With DFT (LDA), we obtain for SrIn5 (P6/mmm) a density of states within about 0.2 eV of the Fermi level of 0.468 states/eV per atom.
With r2SCAN+D3(BJ), we obtain for GaCl₂I (C2/m) (under 3 GPa pressure) (remark: without LO-TO splitting) a highest zone-center phonon of 425 cm⁻¹.
Calculations on TiNbMo2O6 (R3) with SOGGA (remark: doubtful: it includes the strain energy of another functional's geometry) yield a formation energy of -2.10 eV per atom.
Calculations on CdZn4Se4Te (R3m) with DFT-PBEsol yield an elastic constant C44 of 19.33 GPa, a Poisson's ratio (Hill average) of 0.324, a longitudinal speed of sound in a polycrystal of 3.978 km/s, a transverse speed of sound in a polycrystal of 2.030 km/s and an elastic Debye temperature of 233.2 K.
With DFT (r2SCAN), we obtain for GdYIr₃Ga (R3m) (under 4 GPa pressure) a volume of 17.5 Å³ per atom.
Calculations on TaRhSn (F4̄3m) ((001) in-plane biaxial strain of +1.5%) with DFT (r2SCAN) yield an energy relative to the unstrained cell of 7.160 meV/atom and a mean in-plane stress, positive in tension of 3.957 GPa.
With MS0, we obtain for Pt₂Cd (P3̄m1) (at the lattice parameters of Pt₂Ag) a density of states within about 0.2 eV of the Fermi level of 0.468 states/eV per atom and a mean Fermi velocity of 7.150 10⁵ m/s.
With r2SCAN+rVV10, we obtain for tin monotelluride (SnTe) (Pnma) (under 4 GPa pressure) a lattice constant a of 11.85 Å, a lattice constant b of 4.322 Å, a lattice constant c of 4.483 Å, a density of 7.127 g/cm³, a mean distance to the nearest neighbour of 2.915 Å and a shortest distance from Sn to its first shell of neighbours of 2.915 Å. Experiment gives SnTe (Fm-3m) at ambient pressure a density of 6.48 g/cm³.
Calculations on CaSc₂Ni₃ (P4/mmm) with DFT-PBEsol yield a formation energy of -0.34 eV per atom.
With DFT-PBEsol, we obtain for FeRh₃Al₂ (P4/mmm) (+3% [100] uniaxial strain) a lowest optical phonon at the zone centre (negative if imaginary) of 115.5 cm⁻¹.
Calculations on CaMg₇O₈ (P3m1) with hybrid DFT (HSE06) yield a calculated band gap of 4.94 eV.
With Hartree-Fock, we obtain for Ga₃AlAs₂Sb₂ (R3m) a calculated smallest direct gap of 5.575 eV.
Calculations on PoSe₂ (C2/m) with r2SCAN+D3(BJ) yield a volume of 29.3 Å³ per atom.
With DFT-PBEsol, we obtain for Cs₃RbTe₂ (P4̄m2) a bulk modulus of 12 GPa.
With OFR2, we obtain for Ti₅Cr (P1̄) a formation energy of 0.08 eV per atom.
With DFT (r2SCAN), we obtain for InAl₄PAs₄ (R3m) (+1.5% [0001] uniaxial strain) a lowest optical phonon at the zone centre (negative if imaginary) of 44.11 cm⁻¹, a mean electronic relative permittivity of 8.663 and a long-wavelength refractive index (mean over directions) of 2.943.
Calculations on MgZn₂HgTe₄ (Pm) with DFT-PBEsol yield a calculated smallest direct gap of 0.579 eV.
With DFT (r2SCAN), we obtain for KGaSe₂ (C2/c) (under biaxial strain of +2.4% in the (001) plane, other dimensions fixed) a static dielectric constant of 8.3.
With DFT (r2SCAN), we obtain for LuInAl₂O₆ (P3̄m1) a hole mass (harmonic mean over directions) of 1.824 m_e.
With DFT (LDA), we obtain for CdVO₃ (Cmcm) a calculated band gap of 0.00 eV.
Calculations on BaZnOTe (P3m1) with DFT (LDA) yield a volume of 24.0 Å³ per atom.
Calculations on InGe (P4/mmm) with HISS yield a density of states within about 0.2 eV of the Fermi level of 0.404 states/eV per atom and a mean Fermi velocity of 14.04 10⁵ m/s.
Calculations on BeAu2SiS4 (I-4) with hybrid DFT (HSE06) yield a calculated band gap of 2.27 eV.
Calculations on ScCuIn (P63/mmc) with DFT-PBEsol yield a lattice constant a of 4.482 Å, a lattice constant c of 6.262 Å, a density of 6.807 g/cm³ and a mean distance to the nearest neighbour of 2.733 Å.